First-principles data

compound; system; method; remark; isotropic hyperfine constant A_iso of ¹¹⁵In [MHz]; principal value of A(¹¹⁵In) with the smallest magnitude [MHz]; principal value of A(¹¹⁵In) with the second-largest magnitude [MHz]; ¹¹⁵In hyperfine interaction along the principal axis of strongest coupling [MHz]
a-InGaZnO4 (cooling rate 270 K/ps); "In atom (neighbours O at 2.09, 2.12, 2.21, 2.26 and 2.27 Å; nearest metal Ga at 2.93 Å; 2.42 Å from the defect) at an O vacancy holding one H (charge 0; as H on metal; the missing O was bonded to 1 In, 1 Ga and 2 Zn; nearest metals Ga at 1.8 Å, Zn at 2.1 Å, In at 2.4 Å, Zn at 2.6 Å and Ga at 2.6 Å)"; LAK on r²SCAN geometries; "not checked against measurements; a learned potential made the glass; the isotropic part lacks core polarization; this form is never the stable one in HSE06"; 1540; 1459; 1463; 1698